IrPd3Al4 in R3, Ga substituting for Al (next to 6 Al, 2 Ir and 5 Pd), 1 in 16
functional: r2SCAN+SOC
remark: doubtful: it includes the strain energy of another functional's geometry
substitution energy E_sub: 0.7 eV

rhombohedral Ir2CoAl4 in R-3m, rhombohedral, (0001) facet, 6.6 Å thick film
functional: HSE06
remark: doubtful: it includes the strain energy of another functional's geometry
γ_surf: 1.7 J/m^2

orthorhombic Ca2MgWN4 in Pmn21, orthorhombic
functional: HSE06
theoretical band gap: 3.7 eV

rhombohedral Au2AgZn4 in R-3m, rhombohedral, (0001) facet, 13.8 Å thick film
functional: r2SCAN+SOC
remark: doubtful: it includes the strain energy of another functional's geometry
γ_surf: 0.9 J/m^2

trigonal ScCu8Sn3 in P3m1, trigonal, neutral H in an interstitial position, 36-atom simulation cell
functional: PBEsol
density of states within about 0.4 eV of the Fermi energy: 0.353 states/eV per atom

ZrIr2Cu in P4/mmm, neutral Cu vacancy, 32-atom cell, from the pure elements
functional: HSE06
remark: doubtful: it includes the strain energy of another functional's geometry
formation energy E_f: 2.2 eV

CdZn7Te8 in P3m1, Ga substituting for Zn (site 5 of 7), 1 in 21
functional: MACE-MPA-0 (machine-learned potential)
substitution energy E_sub: 0.6 eV

SrTeO4 in I41/a, neutral Te vacancy, 24-atom cell
functional: r2SCAN
total magnetic moment per cell: 6 Bohr magnetons

cubic Fr2Se in Fm-3m, cubic, (110) facet, 8.9 Å thick film
functional: PET-MAD-S 1.6 (machine-learned potential)
γ_surf: 0.2 J/m^2

cubic Zr3SnO8 in P-43m, cubic, substitutional Bi on the Sn site, 1 out of 4
functional: r2SCAN
total magnetic moment per cell: 1 Bohr magnetons
largest on-site spin moment: 0.157 Bohr magnetons

tetragonal PtPdCu6 in P4/mmm, tetragonal, neutral antisite Pd on the Pt sublattice, 32-atom simulation cell
functional: MS-B86bl
density of states within about 0.4 eV of the Fermi energy: 0.442 states/eV per atom

Mg6Rh2Pt in P-3m1
functional: r2SCAN+SOC
density of states within about 0.4 eV of the Fermi energy: 0.304 states/eV per atom

monoclinic RhClI2 in C2/m, monoclinic, 2D sheet, 1-layer
functional: rVV10
cleavage energy: 0.3 J/m^2

monoclinic In3Ga2Al3As8 in Cm, monoclinic, substitutional S on the As site (site 4 of 8), 1 out of 24
functional: SOGGA
remark: doubtful: it includes the strain energy of another functional's geometry
substitution energy E_sub: 0.1 eV

trigonal Ga7AlN8 in P3m1, trigonal, substitutional C on the N site (site 6 of 8), 12.5% C doping
functional: r2SCAN
remark: doubtful: the k-mesh, or the interpolation on it, may be too coarse
total magnetic moment per cell: 0.263 Bohr magnetons
largest on-site spin moment: 0.170 Bohr magnetons

monoclinic Na3HS2O8 in P21/c, monoclinic, substitutional P on the O site (site 2 of 8), 1 out of 32
functional: HSE06
cell parameter a: 8.720 Å
unit-cell parameter b: 9.691 Å
c: 9.545 Å
mean nearest-neighbor distance dNN of the dopant site: 1.407 Å
volume change per atom: 3.891 %

monoclinic NaRuPb2O6 in P21/c, monoclinic, (001) facet, 16.1 Å thick film
functional: HSE06
theoretical band gap: 0.0 eV

In2AlP3 in Cmc21, (010) surface, 10.5 Å film
functional: HSE06
γ_surf: 0.6 J/m^2

rhombohedral SnGe9Si6 in R3m, rhombohedral, neutral vacancy on the Ge sublattice (site 7 of 9), 48-site supercell, all Δμ = 0 relative to the elemental phases
functional: optB86b-vdW
remark: doubtful: it includes the strain energy of another functional's geometry
formation energy E_f: 1.7 eV

tetragonal MoPtNi2 in I-4m2, tetragonal, (100) facet, 3.6 Å thick film
functional: BEEF-vdW
density of states within about 0.2 eV of the Fermi energy: 1.281 states/eV per atom

rhombohedral Au2Ni3Sn2 in R-3m, rhombohedral, neutral vacancy on the Ni sublattice (14-fold site), 28-atom simulation cell
functional: HSE06
density of states within about 0.4 eV of the Fermi energy: 0.341 states/eV per atom

cubic RuIr3 in Pm-3m, cubic, (111) facet, 4.4 Å thick film
functional: r2SCAN
γ_surf: 2.6 J/m^2

rhombohedral Pd2CuSn4 in R-3m, rhombohedral, (10-11) facet, 11.0 Å thick film
functional: r2SCAN
γ_surf: 0.7 J/m^2

monoclinic MnCd7As16 in C2, monoclinic, widely separated impurity pair
functional: r2SCAN+rVV10
total magnetic moment per cell: 10 Bohr magnetons
largest on-site spin moment: 4.519 Bohr magnetons

CoTeBr in C2/m, sheet, 1 layer
functional: r2SCAN
remark: doubtful: it includes the strain energy of another functional's geometry
formation energy: -0.4 eV atom⁻¹

rhombohedral Mg3Y4Bi in R-3m, rhombohedral
functional: HSE06
theoretical band gap: 0.0 eV

Hf7ZrN6 in Pm, neutral N vacancy (site 5 of 6), 28-atom cell
functional: r2SCAN
density of states within about 0.4 eV of the Fermi energy: 0.365 states/eV per atom

Ca5PdAg4 in P4/mmm, (101) surface, 7.1 Å film
functional: optB88-vdW
density of states within about 0.2 eV of the Fermi energy: 0.466 states/eV per atom

half-Heusler MnIrSn
functional: r2SCAN
density of states within about 0.4 eV of the Fermi energy: 0.652 states/eV per atom
spin polarization near EF: -30.86 %
Hill shear modulus: 32.94 GPa
VRH-averaged elastic modulus E: 91.08 GPa
C11: 174.3 GPa
C12: 106.9 GPa

tetragonal Au2AgZn in P4/mmm, tetragonal
functional: r2SCAN
formation energy: -0.2 eV atom⁻¹

tetragonal NiBi2O6 in P42/mnm, tetragonal
functional: HSE06
theoretical band gap: 0.0 eV

BaCaSbBr in R-3m, neutral Ca vacancy, 32-atom cell
functional: r2SCAN+D3(BJ)-ATM
total magnetic moment per cell: 2 Bohr magnetons
largest on-site spin moment: 0.313 Bohr magnetons